At the r2SCAN level, V₃Mn₄Ga (space group Pmmm) (remark: doubtful) shows a D(E) averaged from about 0.4 eV below to about 0.4 eV above E_F of 0.487 states/eV per atom, a near-E_F spin polarization of 14.25 % and a largest local magnetic moment (spin contribution) of 3.044 μB.

According to DD-r²SCANH, N_O (site 2 of 3) in BaWO₄ (space group P2₁/m) (1 in every 16 substituted) (remark: doubtful) has a computed largest E_g near the Fermi energy of 2.484 eV.

According to r2SCAN, Mn₂Fe₂Co₃ (space group I4/mmm) has a D(E) averaged from about 0.2 eV below to about 0.2 eV above E_F of 0.751 states/eV per atom, a near-E_F spin polarization of -21.88 % and a largest local magnetic moment (spin contribution) of 2.905 μB.

At the PET-OMat-S (machine-learned potential) level, a neutral Ni-on-Pd antisite (next to 4 Au, 4 In and 3 Pd) in PdNiAuIn2 (space group P3m1) (30-atom cell, from the pure elements) shows an energy of formation of 0.57 eV.

According to r²SCAN+rVV10, Sr_Bi (6-fold site) in triclinic BiNbO₄ (doped with 25% strontium) has a net spin magnetic moment per cell of 1 μB and a largest local magnetic moment (spin contribution) of 0.177 μB.

According to PBEsol, BaPdIn (space group P-62m) has a compression modulus of 52 GPa.

According to r2SCAN, Lu3NiPd2Pb3 (space group P-6) has a density of 12.34 g/cm3, an avg. NN distance r_NN of 2.835 Å, a Ni–neighbour distance averaged over the 9 closest atoms of 2.897 Å and a Pd–neighbour distance averaged over the 9 closest atoms of 2.928 Å.

At the HSE06 level, V_Se[0] in Y₈PtSe₃S₄ (space group R-3m) (vs. pure elements, 32 atoms/cell) (remark: doubtful: it includes the strain energy of another functional's geometry) shows an energy of formation of 4.23 eV.

According to HSE06, Cu_Ag in Y₄AgIn (space group P4/mmm) (1 in every 4 substituted) has a D(E) averaged from about 0.4 eV below to about 0.4 eV above E_F of 0.955 states/eV per atom.

According to MACE-MPA-0 (machine-learned potential), Zr₂VSi₂ (space group P4/mbm) has an atomic volume of 17.0 Å^3/atom.

According to r²SCAN+D3(BJ)-ATM, Ba substituting for Cs in Cs2ZrBr5I (space group I4mm) (1 in 8) has a computed largest E_g near the Fermi energy of 2.522 eV and a computed HOMO-LUMO gap of 0.000 eV.

According to r²SCAN+D4, the (0 1 0) surface of AgCd₂GaSe₄ (space group Cm) (thickness t = 8.4 Å) (remark: doubtful: it includes the strain energy of another functional's geometry) has an E_surf of 0.35 J/m2.